{"compound": "hexagonal Y3RhIn2Al3", "space_group": "P-62m", "method": "GGA-PBEsol", "bulk modulus K [GPa]": 86}